DFT results

We ran HSE on ordered TiSi0.5Sn0.5 (space group I-4m2) (on the lattice of Ti2AlSn) and found that its calculated VBM–CBM gap is 0.00 eV. We ran GGA-PBEsol on K6B2Sb3As (space group P1) and found that its heat of formation is -0.18 eV per atom. When ordered Ta0.5Nb0.5W0.5Mo0.5 (space group P4mm) is calculated with OFR2, the V/N is 16.5 Å^3/atom. We ran HSE on Pd5Ge (space group R32) (on the lattice of Pd5Sn) and found that its lowest optical phonon frequency at Γ (imaginary shown as negative) is -37.99 cm⁻¹. We ran MS1 on ordered In0.5Al0.5BN2 (space group Pm) (-0.75% uniaxial strain along [001]) and found that its V/N is 9.0 Å^3/atom. We ran MACE-MPA-0 (machine-learned potential) on GaHfCo2 (space group P4/mmm) (+3% biaxial strain in the (001) plane) and found that its lowest optical phonon frequency at Γ (imaginary shown as negative) is 102.9 cm⁻¹. We ran r²SCAN+SOC on ordered Ta0.6Nb0.4 (space group I4/mmm) and found that its calculated VBM–CBM gap is 0.00 eV. We ran PET-OMat-S (machine-learned potential) on V5Ge (space group Cmmm) (on the lattice of V5Sn) and found that its lowest optical phonon frequency at Γ (imaginary shown as negative) is 98.30 cm⁻¹. We ran PBEsol+DMFT on Ti2SiPTe2 (space group P-4m2) (on the lattice of Hf2SiPTe2) and found that its maximum dynamically screened moment of a d shell in the paramagnetic state is 0.097 μ_B, its maximum equal-time d-shell moment is 1.601 μ_B and its quasiparticle mass enhancement is 1.129. We ran HSE on 2H-barium nickel trioxide (space group P6_3/mmc) and found that its calculated VBM–CBM gap is 3.17 eV. When SiHF3 (trifluorosilane) (space group Cmc2_1) (at 6 GPa) is calculated with vdW-DF-cx, the calculated lowest direct bandgap is 8.079 eV. When ordered ZnSe0.25S0.5Te0.25 (space group I-4) (+1% biaxial strain in the (100) plane) is calculated with HLE17, the calculated VBM–CBM gap is 2.37 eV. When stannite SnCdAg2Se4 is calculated with PET-OMAD-S (machine-learned potential), the average lattice thermal conductivity at 300 K is 0.855 W m⁻¹ K⁻¹, the basal-plane (⊥ c) lattice thermal conductivity at T = 300 K is 0.846 W m⁻¹ K⁻¹, the c-axis lattice thermal conductivity at 300 K is 0.874 W m⁻¹ K⁻¹ and the directionally averaged lattice thermal conductivity at 300 K without isotope scattering is 0.857 W m⁻¹ K⁻¹. We ran r²SCAN on PbN3Cl (space group P2_1/m) (remark: doubtful) and found that its electron effective mass is 0.71 m0. When BaMgAu2 (space group R-3m) is calculated with GGA-PBEsol, the elastic constant C13 is 28.52 GPa, the elastic constant C33 is 63.93 GPa, the elastic constant C44 is 18.87 GPa, the direction-averaged Drude plasma frequency is 4.878 eV, the Drude plasma frequency for light polarized in the basal plane is 5.441 eV and the ħω_p,c is 3.490 eV. We ran mTASK on FeTlB2O6 (space group R-3) (remark: not the ground state) and found that its highest spin magnetic moment among all atomic sites is 4.336 μ_B.